Within a mean-field microkinetic model on RPBE//rev-vdW-DF2 (worse than guessing on published processes), thermal ALD of MoSi2 on Si-terminated hexagonal MoSi2(10-11) from Mo(N(CH3)2)4, then SiH3CH3 (doses: 10 Pa for 2 s then 100 Pa for 10 s, with 5 s purges) (remark: this model missed its lab check; growth from the precursor alone may be false; the model has no sink for the precursor's carbon, so any that stays limits growth; saturation is unsure, as dense layers rebuild the surface; no growth of MoSi2; that may be false, as this functional puts deposition too far uphill) is found to have a net GPC (Mo, 100 °C) of 0.00 atoms/nm², a net GPC (Si, 100 °C) of 0.00 atoms/nm², a net GPC (Mo, 200 °C) of 0.00 atoms/nm², a net GPC (Si, 200 °C) of 0.00 atoms/nm², a net GPC (Mo, 300 °C) of 0.00 atoms/nm² and a net GPC (Si, 300 °C) of 0.00 atoms/nm².

CH₃CH₂I(ads) → CH₃CHI(ads) + H(ads) on Ru(0001) at a CH₂CHCH₂ precoverage of 2.9 nm⁻² (A = 1.02 nm²) was studied in r2SCAN+rVV10//rev-vdW-DF2 (remark: not checked against measurements; an adsorbed state may be short-lived), where its energy change of the surface reaction, each species adsorbed on its own equals 0.07 eV.

The reaction As-As + HF → As-F + H-As of one molecule with one As-As bond in As₂Se₃ in non-crystalline form (at one 2.57 Å bond picked for a low product, with the attacked As bonded to 2 Se and 1 As, and the leaving As to 2 Se and 1 As at angles of 97° and 98° to the bond) was studied in transition-state theory on r2SCAN+rVV10 (remark: not checked against measurements; a learned potential made the glass; other bonds change too; a higher saddle may lie on the way; no tunnelling or back reaction), where its decadic logarithm of the kinetic prefactor in s⁻¹ with the zero-point vibrational term at 900 °C equals 12.7.

An O atom (bonded to 3 In and 1 Ga; 2.89 Å from the defect) at interstitial H (charge -1; as a hydroxyl; nearest metals Ga at 2.6 Å, In at 2.7 Å, In at 2.9 Å, In at 2.9 Å and Ga at 2.9 Å) in amorphous In-Ga-O with In:Ga = 1:1 was studied in DFT (r2SCAN) (remark: such values missed their lab check; a learned potential made the glass; metals trap two of the electrons, and in HSE06 such forms are almost never as stable as charge +1), where its ¹⁷O quadrupolar coupling constant C_Q equals 3.22 MHz and its η_Q equals 0.09.

Within transition-state theory on HSE06-D3(BJ)//r2SCAN+rVV10, the reaction Al(CH3)2* + H* → AlCH3* + CH4(g) (elimination from an adsorbed fragment; the group's CH3 leaves with the other site's H) at two bonded surface atoms (In-H and N-Al(CH3)2) on InN (10-10) surface, otherwise clean (surface supercell of 1.61 nm²) (remark: not checked against measurements; the surface rearranged as it relaxed) is found to have a common logarithm of the rate constant in s⁻¹ for going from the path's initial state over the barrier at 400 °C of 1.2, a common logarithm of the rate constant in s⁻¹ for going from the path's initial state over the barrier at 550 °C of 3.4 and a common logarithm of the rate constant in s⁻¹ for going from the path's initial state over the barrier at 700 °C of 5.0.

Within RPBE, a single Nb adatom at a close-packed step of fcc Co(100) (remark: the adatom is metastable, as it's lower once it enters or rearranges the surface) is found to have an adatom energy at the step bottom relative to the terrace of -0.440 eV.

Within RPBE on r2SCAN+rVV10 geometries, a shorted capacitor of polar (Pca21) Hf0.5Zr0.5O2 (001) between Si-ended CoSi2(001) electrodes (8 cation planes thick, ordered alloy, fluorite-type CoSi2 strained to fit the film, abrupt single-domain model, polarization counted from cubic fluorite, with 1/2 O added for each outermost cation at its top interface, polarized away from the top interface) (remark: not checked against measurements; the electrode is strained by up to 5.1%) is found to have an electric field across the film thickness (negative when opposing the polarisation) of -4.3 MV/cm.

a metal-ferroelectric-metal stack of (111)-oriented Pca2_1 Hf₀.₅Zr₀.₅O₂ and Pt(111) electrodes at zero bias (6 cation planes thick, ordered alloy, fcc Pt strained to fit the film, abrupt single-domain model, polarization counted from cubic fluorite, with Ta in place of all the outermost cations and 1/2 O added for each outermost cation at its top interface, polarized away from the top interface) was studied in r2SCAN+rVV10 (remark: not checked against measurements; an electrode reconstructed), where its electric field across the film thickness (negative when opposing the polarisation) equals 3.9 MV/cm.

Within DFT (PBEsol), F at the coincidence interface of Ru(0001) with β-Si3N4(0001) (one solute atom per 1.58 nm², matched at 25:3 surface cells, rotated by 30°, Si3N4 strained by 2.6% and 2.6%) (remark: not checked against measurements; an idealized interface, with no sites tried inside the Si3N4) is found to have a lowest segregation energy, referenced to a substitutional site in bulk Ru (negative values favour segregation) of -4.05 eV.

the fourth transition state in the aqueous cleavage of the Si-O bond of SiF3-OSn(OH)3 (a cluster model of a silicate of Sn) by H3PO4 (3 further explicit waters, etchant at 1 mol/L, associative path; at this point: H transfer) was studied in ωB97M-V/SMD//B3LYP-D4, where its Si-O WBO (bond to leaving group) equals 0.44, its IAO charge on the central Si atom equals 1.95 e and its leaving-oxygen IAO charge equals -0.83 e.

Within rev-vdW-DF2, the splitting of surface-bound HCOOH into surface-bound CHOH and O on the molybdenum (321) surface already carrying 2.4 cyclopentadienyl ligands per square nanometer (A = 1.67 nm²) (remark: the layer has a lower arrangement that the search missed) is found to have a length of the breaking O-C bond in the transition state of 1.77 Å, an abs(ν_imag) at the TS, rigid slab of 282 cm^-1, a net adsorbate charge at the transition state from Bader analysis of -1.16 e and a ΔZPE‡ (forward) of -0.02 eV.

A Ga atom (bonded to 5 O at 1.88 to 2.05 Å) in amorphous In-Ga-O with In:Ga = 1:5 (defect-free quenched configuration #3) was studied in LAK on r2SCAN geometries (remark: such values missed their lab check; a learned potential made the glass; the sign means little, as η is near 1), where its ⁷¹Ga quadrupolar coupling constant C_Q equals 22.5 MHz.